Calculated properties

Within HSE12, ZnGa7 (space group Fm-3m, #225) (remark: without LO-TO splitting) is found to have a highest-frequency Γ mode without LO–TO splitting of 165 cm-1.

InCuSn (space group F-43m, #216) was studied in PET-OMat-S (machine-learned potential) (remark: without LO-TO splitting), where its highest-frequency Γ mode without LO–TO splitting equals 133 cm-1.

AgPbInS3 (space group Cm, #8) was studied in r2SCAN meta-GGA (remark: without LO-TO splitting), where its highest-frequency Γ mode without LO–TO splitting equals 305 cm-1.

Within GGA-PBEsol, Sr2ScNbO6 (space group Fm-3m, #225) (lattice parameters set to Ba2ScNbO6 values) (remark: without LO-TO splitting) is found to have a highest-frequency Γ mode without LO–TO splitting of 797 cm-1.